Simulation summary

Sc$_4$BAs$_2$ in I4/mmm, #139, with the lattice vectors of Sc$_4$BSb$_2$ by HSE → theoretical band gap 0.00 eV